According to revPBE, PbCdTe2 (R-3m) has a compression modulus of 39 GPa.